## Na2Li2CaBi2 (space group R-3m), (11-20) surface, 12.3 Å film
DFT (PBEsol) results
E_vac − E_CBM: 3.26 eV